Compound & Case & Functional & Remark & Result \\
\hline
gaseous SiMeI2 & name: diiodo(methyl)silicon & G0W0@ωB97X-D3(BJ)//ωB97X-D3(BJ) & not checked against measurements & BE of occupied level 1 (levels counted from the highest, degeneracies grouped) 8.2 eV; BE of occupied level 2 (levels counted from the highest, degeneracies grouped) 9.6 eV; BE of occupied level 3 (levels counted from the highest, degeneracies grouped) 9.9 eV; BE of occupied level 4 (levels counted from the highest, degeneracies grouped) 10.1 eV; BE of occupied level 5 (levels counted from the highest, degeneracies grouped) 10.1 eV; BE of occupied level 6 (levels counted from the highest, degeneracies grouped) 10.5 eV \\
a free-standing (101) film of 8 cation layers cut from polar orthorhombic (Pca21) HfO2 & polar axis c, with 1 × (O replaced by 2 Cl) on each face per 36 Å² cell & one-shot HSE06 on r2SCAN+rVV10 orbitals and geometries & this method missed its lab check; it may have no barrier to the lower form; only metastable; the k-mesh can miss a band edge & E_vac − E_VBM(bulk) at the positive polar surface 8.56 eV; ionization energy (IE) from the bulk VBM at the face with negative polarization charge 10.62 eV \\